{"formula": "Zr4LiC2Bi", "sg": "P-6m2", "xc": "DFT (r2SCAN)", "average DOS within approximately ±0.2 eV of the Fermi level [states/eV per atom]": 0.543}
{"formula": "BaEuAg2Cu2Ge4", "sg": "C222", "case": "+2% uniaxial strain along [001]", "xc": "hybrid DFT (HSE06)", "remark": "doubtful", "average DOS within approximately ±0.2 eV of the Fermi level [states/eV per atom]": 0.305}
{"formula": "GaB3N3P", "sg": "Amm2", "xc": "DFT (PBEsol)", "average DOS within approximately ±0.2 eV of the Fermi level [states/eV per atom]": 0.309}
{"formula": "TiPt2Al", "sg": "P4/mmm", "xc": "DFT (r2SCAN)", "average DOS within approximately ±0.2 eV of the Fermi level [states/eV per atom]": 0.691, "mean carrier speed at the Fermi energy [10⁵ m/s]": 3.664}
{"formula": "PdNiGe2", "sg": "P21/m", "case": "-3.6% axial strain along [001] at fixed cross-section", "xc": "hybrid DFT (HSE06)", "average DOS within approximately ±0.2 eV of the Fermi level [states/eV per atom]": 0.231, "E_strain [meV/atom]": 12.59, "uniaxial stress (+ tensile, − compressive) [GPa]": -7.893}
{"formula": "Li2Pt2Ga", "sg": "Immm", "xc": "DFT (PBEsol)", "average DOS within approximately ±0.2 eV of the Fermi level [states/eV per atom]": 0.233}
{"formula": "La4SnSbTe2", "sg": "P2/m", "xc": "BEEF-vdW", "average DOS within approximately ±0.2 eV of the Fermi level [states/eV per atom]": 0.399}
{"formula": "Cu3AsS4", "sg": "P-43m", "case": "+1% biaxial strain in the (111) plane", "xc": "DFT (r2SCAN)", "average DOS within approximately ±0.2 eV of the Fermi level [states/eV per atom]": 0.290, "E_strain [meV/atom]": 1.493, "half-trace of the in-plane stress tensor (compression negative) [GPa]": 1.447}
{"formula": "BaCuSO", "sg": "Pmmm", "case": "uniaxial strain ∥ [001]: +1.5%", "xc": "DFT (LDA)", "average DOS within approximately ±0.2 eV of the Fermi level [states/eV per atom]": 0.446, "mean carrier speed at the Fermi energy [10⁵ m/s]": 4.120}
{"formula": "ε-Ti2N", "sg": "P42/mnm", "case": "-3% uniaxial strain along [001]", "xc": "DFT (r2SCAN)", "average DOS within approximately ±0.2 eV of the Fermi level [states/eV per atom]": 0.443, "E_strain [meV/atom]": 15.66, "uniaxial stress (+ tensile, − compressive) [GPa]": -13.87}
{"formula": "SnSe", "sg": "Pm-3m", "case": "using the SnTe cell parameters", "xc": "DFT (r2SCAN)", "average DOS within approximately ±0.2 eV of the Fermi level [states/eV per atom]": 0.404, "mean carrier speed at the Fermi energy [10⁵ m/s]": 4.695}
{"formula": "ZrNbCN", "sg": "Pmma", "case": "(001) in-plane biaxial strain of +0.5%", "xc": "HISS", "average DOS within approximately ±0.2 eV of the Fermi level [states/eV per atom]": 0.162}
{"formula": "AgCo3Al4", "sg": "P4/mmm", "xc": "DFT (r2SCAN)", "average DOS within approximately ±0.2 eV of the Fermi level [states/eV per atom]": 0.449, "modulus of rigidity (Hill average) [GPa]": 78.92, "VRH-averaged elastic modulus E [GPa]": 203.0, "C11 [GPa]": 295.8, "C12 [GPa]": 85.62, "C13 [GPa]": 132.6}
{"formula": "NiFe", "sg": "Pm-3m", "xc": "DFT (r2SCAN)", "average DOS within approximately ±0.2 eV of the Fermi level [states/eV per atom]": 1.317, "spin polarization around the Fermi energy [%]": -77.64, "largest local magnetic moment (spin contribution) [Bohr magnetons]": 3.114, "observed": "Fe0.5Ni0.5 (alloy, Fm-3m): ordered moment 2.54 μB (single crystal, for Fe, 300 K, disordered, neutron scattering)"}
{"formula": "Nb2Pt3", "sg": "P3m1", "case": "at 12 GPa", "xc": "DFT (LDA)", "average DOS within approximately ±0.2 eV of the Fermi level [states/eV per atom]": 0.843}
{"formula": "ordered Ga2Se0.5Te2.5", "sg": "Imm2", "case": "using the Sb4SeTe5 cell parameters", "xc": "DFT (r2SCAN)", "average DOS within approximately ±0.2 eV of the Fermi level [states/eV per atom]": 0.524}
{"formula": "Mn4FePtPd4", "sg": "P4mm", "case": "using the Mn4FePtNi4 cell parameters", "xc": "HISS", "average DOS within approximately ±0.2 eV of the Fermi level [states/eV per atom]": 0.254, "spin polarization around the Fermi energy [%]": -18.26, "largest local magnetic moment (spin contribution) [Bohr magnetons]": 4.375}
{"formula": "Ba2Ni4Zn3Ga", "sg": "P-4m2", "case": "using the Ba2Au4Zn3Ga cell parameters", "xc": "mBEEF", "average DOS within approximately ±0.2 eV of the Fermi level [states/eV per atom]": 0.558}
{"formula": "Mn5V3", "sg": "Cmmm", "case": "using the Mo5V3 cell parameters", "xc": "DFT (r2SCAN)", "remark": "doubtful", "average DOS within approximately ±0.2 eV of the Fermi level [states/eV per atom]": 0.238, "spin polarization around the Fermi energy [%]": 59.01, "largest local magnetic moment (spin contribution) [Bohr magnetons]": 3.723}
{"formula": "Sr2AuIn", "sg": "Amm2", "xc": "mBEEF", "average DOS within approximately ±0.2 eV of the Fermi level [states/eV per atom]": 0.799, "mean carrier speed at the Fermi energy [10⁵ m/s]": 4.125}
{"formula": "Pd2CoIn", "sg": "P4/mmm", "xc": "DFT (r2SCAN)", "average DOS within approximately ±0.2 eV of the Fermi level [states/eV per atom]": 0.412, "mean carrier speed at the Fermi energy [10⁵ m/s]": 4.634, "spin polarization around the Fermi energy [%]": -49.20, "modulus of rigidity (Hill average) [GPa]": 58.07, "VRH-averaged elastic modulus E [GPa]": 154.2, "C11 [GPa]": 199.9}
{"formula": "MoRu4Co3", "sg": "Cmm2", "case": "under 3 GPa", "xc": "DFT (r2SCAN)", "average DOS within approximately ±0.2 eV of the Fermi level [states/eV per atom]": 0.968, "spin polarization around the Fermi energy [%]": -6.00, "largest local magnetic moment (spin contribution) [Bohr magnetons]": 1.417}
{"formula": "La2Ru3CoGa4", "sg": "P-4m2", "xc": "DFT (r2SCAN)", "average DOS within approximately ±0.2 eV of the Fermi level [states/eV per atom]": 0.451, "modulus of rigidity (Hill average) [GPa]": 29.58, "VRH-averaged elastic modulus E [GPa]": 81.48, "C11 [GPa]": 166.4, "C12 [GPa]": 91.68, "C13 [GPa]": 85.17}
{"formula": "ScGeSbTe4", "sg": "R3m", "xc": "rev-vdW-DF2", "average DOS within approximately ±0.2 eV of the Fermi level [states/eV per atom]": 0.120}